Calculated properties

compound	space group	system	functional	ballistic conductance per unit area across the (0001) plane [×10¹⁵ S/m²]	ballistic conductance per unit area across the (10$\bar{1}$0) plane [×10¹⁵ S/m²]	ballistic conductance per unit area across the (11$\bar{2}$0) plane [×10¹⁵ S/m²]	ballistic conductance per unit area across the (10$\bar{1}$1) plane [×10¹⁵ S/m²]
La3Pd4	R-3	r2SCAN structure	r2SCAN meta-GGA	0.390	0.247	0.248	0.365